With r2SCAN+SOC, we obtain for Ti<sub>4</sub>SiC<sub>2</sub>Sb (space group P-6m2) a calculated E<sub>g</sub> of 0.00 eV.
With optB88-vdW, we obtain for Sc<sub>3</sub>SiC (space group Pm-3m) an average DOS within approximately ±0.4 eV of the Fermi level of 0.447 states/eV per atom.
With PBEsol, we obtain for a (100) film of Pd5Au7 (about 13 Å thick ({10-12} on the underlying hexagonal axes), with Ag for the outermost Au) an average DOS within approximately ±0.2 eV of the Fermi level of 0.563 states/eV per atom.
Calculations on Co<sub>4</sub>Rh<sub>3</sub>Ru<sub>5</sub>Mo<sub>4</sub> (space group Fmm2) with PBEsol yield an E<sub>form</sub> of -0.06 eV/atom.
Calculations on a neutral magnesium antisite on the aluminum site (Mg<sub>Al</sub>) (site 2 of 3) in Al<sub>4</sub>Zn<sub>3</sub>La<sub>2</sub>Mg (space group P-4m2) (30 atoms per supercell, pure elements as reference) with PBEsol yield an E<sub>f</sub> of 0.49 eV.
With HSEsol, we obtain for Al<sub>2</sub>Cu<sub>4</sub>Ni(010) surface (space group Cm) (3.6 Å thick) a calculated E<sub>g</sub> of 0.00 eV.
With PBEsol+DMFT, we obtain for substitutional iron on the gallium site (Fe<sub>Ga</sub>) (site 3 of 8) in Ga<sub>8</sub>N<sub>3</sub>P<sub>3</sub>Sb<sub>2</sub> (space group Cm) (12.5% Fe doping) a highest long-lived on-site d-electron moment in the paramagnetic (PM) phase of 3.057 μ_B and a max. d-shell μ<sub>inst</sub> of 3.170 μ_B.
Calculations on substitutional sulfur on the nitrogen site (S<sub>N</sub>) in InZr<sub>3</sub>N<sub>2</sub> (space group P6<sub>3</sub>/mmc) (1 of 12 replaced) with PBEsol yield an average DOS within approximately ±0.4 eV of the Fermi level of 0.439 states/eV per atom.
Calculations on Al<sub>3</sub>Ga<sub>2</sub>Zr(001) surface (space group C2/c) (3.9 Å thick) with r2SCAN+SOC yield a γ<sub>surf</sub> of 1.07 J/m².
Calculations on the (100) surface of CsCuF3 (space group I4/mcm) (9.7 Å film) with PBEsol (remark: doubtful) yield an average DOS within approximately ±0.2 eV of the Fermi level of 0.225 states/eV per atom.
Calculations on Nb<sub>8</sub>Ta (space group I4/mmm) with r²SCAN yield an average volume per atom of 18.0 Å³/atom.
Calculations on the (10-10) surface of Zr2Ni4InGa (space group P-3m1) (7.2 Å film) with HSE06 yield an average DOS within approximately ±0.2 eV of the Fermi level of 0.463 states/eV per atom.
With r2SCAN+rVV10, we obtain for a sheet of TiCo2Se3 (space group P21/m) (1 layer) a magnetization M of 0.64 μ_B/atom.
Calculations on NiCa<sub>2</sub> (space group Pnma) with MACE-MPA-0 (machine-learned potential) yield an average volume per atom of 29.2 Å³/atom.
Calculations on orthorhombic K2TiF5 (space group Immm, no. 71) with SevenNet-0 (machine-learned potential) yield a bulk modulus K of 37 GPa.
With r2SCAN+rVV10, we obtain for Pb substituting for Bi in MnBiNbO5 (space group P1) (1 in 4) a substitution energy of -0.29 eV.